DFT results

- α-cristobalite SiO<sub>2</sub>(101) surface with 4.9 single silanol groups per nm², band of the C-H stretch of CH3 bonded to N (the higher in wavenumber of 2 such; one mode per cell) at the reacting site after the step Hf-O-H* + Zr(NMe2)4 → Hf-O-Zr(NMe2)3* + HNMe2 (earlier: HfCl4 binds at O-H and loses Cl as HCl, then H2O replaces the grafted group's Cl with OH, releasing HCl (three times)), cell area 1.6 nm²: r2SCAN+rVV10 (remark: the product may have lower forms) mean length of the bonds involved in the stretch 1.098 Å, longitudinal Cartesian force constant between the bonded atoms 28.3 eV/Å²